We ran r²SCAN on the Ru_Si substitutional defect at the coincidence-site-lattice interface of Si-terminated CoSi<sub>2</sub>(111) and Ti(0001) (one solute atom per 0.86 nm², matched at 7:12 surface cells, rotated by 10.9°, Ti strained by -2.2% and -2.2%) (remark: not checked against measurements; an idealized interface, with no sites tried inside the Ti; the partner has distorted; a lower, rearranged form isn't counted; the host has moments that may be an artifact; the interface was relaxed in a higher electronic state) and found that its min E<sub>seg</sub> vs. substitutional solute in bulk CoSi<sub>2</sub> (E<sub>seg</sub> < 0: segregation favored) is -0.07 eV.